Simulation summary

| Formula | Symmetry | Theory | Remark | Magnetization M [μ_B/atom] |
|---|---|---|---|---|
| MnCo$_{2}$Ir$_{7}$ | Pm, #6 | r2SCAN | - | 0.12 |
| SrCaNi | Cmcm | r2SCAN | the magnetic order is undecided | 0.00 |
| Fe$_{13}$Cu$_{2}$Si$_{4}$ | Cmcm, #63 | r2SCAN | - | 1.61 |
| LiMoO$_{2}$ | P$\bar{1}$, #2 | r2SCAN | - | 0.00 |
| SiBCP | P3m1, #156 | r2SCAN+rVV10 | - | 0.00 |
| TiSiAs | P4/nmm | PBEsol | - | 0.00 |
| Ca$_{2}$Hg$_{2}$N | R$\bar{3}$m, #166 | r2SCAN+rVV10 | - | 0.00 |
| Ta7MoN8 | P-6m2 | PBEsol | - | 0.00 |
| Mg3ZnO4 | P4/mmm | HSE06 | - | 0.00 |
| Ni$_{5}$Be$_{4}$Si$_{2}$ | Immm, #71 | LDA | - | 0.00 |
| TlIn$_{5}$GaO$_{9}$F$_{3}$ | P1, #1 | r2SCAN+rVV10 | - | 0.00 |
| Ca$_{2}$Mo$_{3}$O$_{8}$ | P6$_{3}$mc, #186 | r2SCAN | - | 0.00 |
| Sr$_{2}$BeSbAs | I4$_{1}$22, #98 | r2SCAN+rVV10 | - | 0.00 |
| CsNb$_{5}$O$_{13}$ | C2/m, #12 | r2SCAN | - | 0.00 |
| La3Ta3N8 | P21/c | r2SCAN | - | 0.00 |
| PbCu$_{15}$ZnGa$_{8}$Al$_{7}$Te$_{32}$ | P$\bar{4}$, #81 | HSEsol | - | 0.00 |